Computed values

Calculations on Sr4MnTiO8 in Cmmm with r2SCAN+U yield a rms displacement at 298 K (Sr, a) of 0.077 Å, a rms displacement at 298 K (Sr, b) of 0.066 Å, a rms displacement at 298 K (Sr, c) of 0.077 Å, a rms displacement at 298 K (Mn, a) of 0.050 Å, a rms displacement at 298 K (Mn, b) of 0.059 Å and a rms displacement at 298 K (Mn, c) of 0.050 Å.